First-principles data

PBE predicts that Sc2AlBiO6 in R3 (R3 order with 25% unlike pairs) (remark: doubtful: it includes the strain energy of another functional's geometry) has an energy relative to the R3 order with 100% unlike pairs of -26.29 meV/atom.
PBE gives ScGaAl2O6 in R3 (R3 order with 50% unlike pairs) (remark: doubtful: it includes the strain energy of another functional's geometry) an energy relative to the R3 order with 100% unlike pairs of 7.387 meV/atom.
PBEsol predicts that ordered LiTa0.5Nb0.5O3 in R3 (R3 order with 54% unlike pairs) has an energy relative to the R3 order with 100% unlike pairs of 89.34 meV/atom.
r2SCAN predicts that YGaAl2O6 in R32 (R3 order with 25% unlike pairs) (remark: doubtful: it includes the strain energy of another functional's geometry) has an energy relative to the R3 order with 100% unlike pairs of 93.68 meV/atom.
SCAN gives ordered In0.5GaAl0.5O3 in R3 (R3 order with 42% unlike pairs) (remark: doubtful: it includes the strain energy of another functional's geometry) an energy relative to the R3 order with 100% unlike pairs of 3.182 meV/atom.